At the DD-RSH-CAM level, Ti(i) in zinc-blende InP (remark: a lower state may be missing; a further charge may be stable; this method missed its lab check) shows a lowest thermodynamically stable charge state of 0.00 e.
At the r²SCAN with HSE06 band edges level, Hf on C's site in 3C-SiC [F-43m] shows a lowest thermodynamically stable charge state of 0.00 e.
According to DD-RSH-CAM, Mn(Al) in ordered In0.125Al0.875N [Cm] (atomically ordered alloy, substitution at the 4b Wyckoff site, 4 neighbouring N atoms, average site–N distance 1.90 Å) (remark: this method missed its lab check) has a lowest thermodynamically stable charge state of -1 e.
At the r²SCAN+rVV10 with HSE06 band edges level, Ru(i) in cubic GaSb (remark: a lower state may be missing) shows a lowest thermodynamically stable charge state of 0.00 e.
According to HSE, Sr on Y's site in cubic Y2O3 [Ia-3] (on the 8a site with 6 O neighbours at a mean 2.28 Å) (remark: a lower state may be missing; a further charge may be stable; not checked against measurements) has a lowest thermodynamically stable charge state of -1 e.
At the DD-RSH-CAM level, Fe on Si's site in Si2ON2 [Cmc21] (remark: a charge may not be stable; the carriers may be the host's own; this method missed its lab check) shows a lowest thermodynamically stable charge state of -4 e.
At the DD-RSH-CAM level, interstitial Ru in monoclinic ZrO2 [P21/c] (remark: a lower state may be missing; this method missed its lab check) shows a lowest thermodynamically stable charge state of -2 e.
At the DD-RSH-CAM level, F(i) in monoclinic HfO2 (remark: a lower state may be missing; this method missed its lab check) shows a lowest thermodynamically stable charge state of -1 e.
According to DD-RSH-CAM, Li(Si) in ordered Ge0.25Si0.75 [P-4m2] (at the 2g position of the ordered alloy, a site surrounded by 2 Si and 2 Ge atoms at 2.38 Å on average) (remark: a charge may not be stable; a further charge may be stable; this method missed its lab check) has a lowest thermodynamically stable charge state of -2 e.
According to HSE, Na on Si's site in diamond cubic Si [Fd-3m] (remark: a charge may not be stable) has a lowest thermodynamically stable charge state of -2 e.
At the DD-RSH-CAM level, Sb(Zn) in sphalerite ZnSe (remark: a further charge may be stable) shows a lowest thermodynamically stable charge state of -1 e.
According to r²SCAN with HSE06 band edges, Re(Sc) in ordered Sc0.125Al0.875N [Cm] (alloy with an ordered atomic arrangement) has a lowest thermodynamically stable charge state of -2 e.
According to HSE, Mg(i) in alpha-SnO [P4/nmm] (remark: a lower state may be missing; a further charge may be stable; this method missed its lab check) has a lowest thermodynamically stable charge state of 0.00 e.
At the r²SCAN with HSE06 band edges level, Pt on Ga's site in CuAu-ordered GaAlAs2 [P-4m2] (an ordered alloy) shows a lowest thermodynamically stable charge state of -2 e.
According to r²SCAN with HSE06 band edges, Ar(i) in rhombohedral BaTiO3 (remark: the carriers may be the host's own; a lower state may be missing; the guest may have taken a host atom's site) has a lowest thermodynamically stable charge state of 0.00 e.
According to r²SCAN with HSE06 band edges, Mo(i) in c-BN (remark: a lower state may be missing; a charge may not be stable) has a lowest thermodynamically stable charge state of -2 e.
At the r²SCAN+rVV10 with HSE06 band edges level, As(i) in 1T-HfS2 [P-3m1] (remark: a lower state may be missing; a further charge may be stable) shows a lowest thermodynamically stable charge state of -1 e.
At the DD-RSH-CAM level, Co(Y) in YAl3N4 [Cm] (alloy with an ordered atomic arrangement) (remark: this method missed its lab check) shows a lowest thermodynamically stable charge state of -1 e.
According to DD-RSH-CAM, Ru on Mo's site in 3R-MoS2 [R3m] (remark: a lower state may be missing) has a lowest thermodynamically stable charge state of -1 e.
At the HSE level, Si(i) in ZnTe [F-43m] (remark: a lower state may be missing; the guest may have taken a host atom's site; a further charge may be stable; this method missed its lab check) shows a lowest thermodynamically stable charge state of -2 e.
According to r²SCAN with HSE06 band edges, Mg(i) in trigonal LiNbO3 (remark: a lower state may be missing; a further charge may be stable) has a lowest thermodynamically stable charge state of 0.00 e.
At the r²SCAN with HSE06 band edges level, Fe on Mg's site in MgAl2O4 spinel [Fd-3m] (remark: this method missed its lab check) shows a lowest thermodynamically stable charge state of -1 e.
According to DD-RSH-CAM, Mo(i) in FeSi-type RuSi [P213] (remark: a lower state may be missing; a further charge may be stable; this method missed its lab check) has a lowest thermodynamically stable charge state of 0.00 e.
At the DD-RSH-CAM level, Zn(i) in zinc-blende Ge0.5Si0.5 [F-43m] (remark: a lower state may be missing; a further charge may be stable; this method missed its lab check) shows a lowest thermodynamically stable charge state of 0.00 e.